DFT results

GGA-PBEsol predicts that vanadium disilicide [I4/mmm] has a formation energy of -0.52 eV/atom. When VSi2 (P6222) is measured, the formation enthalpy is -30 kcal/mol, or -0.434 eV/atom (298 K).